Calculated properties

* CrDyO$_4$ zircon: r²SCAN+U Li insertion capacity 94 mAh/g, mean potential for lithium intercalation 2.48 V
* AuBaC$_4$Cs (I4mm, no. 107): HSE06 calculated direct gap E$_g$^dir 3.17 eV, density 4.51 g/cm^3, energy relative to competing phases 436 meV per atom
* Cl$_3$Th (P6$_3$/mmc, no. 194): r²SCAN+rVV10 magnetic moment per atom 0.00 μ_B/atom
* NaMnTe2 (P3121): r²SCAN E$_{form}$ -0.65 eV atom⁻¹
* AlCu$_2$Hf$_4$ (Cmmm, no. 65): r²SCAN magnetic moment per atom 0.00 μ_B/atom
* Ca$_3$CrN$_3$ (R$\bar{3}$, no. 148): r²SCAN+rVV10 density 3.35 g/cm^3, energy relative to competing phases 12 meV per atom, cohesive energy per atom 4.67 eV atom⁻¹
* Co$_3$H$_2$Ni (P4/mmm, no. 123): r²SCAN+rVV10 magnetic moment per atom 0.91 μ_B/atom
* CaNiO$_6$Ti$_2$ (R3, no. 146): r²SCAN+U magnetic moment per atom 0.00 μ_B/atom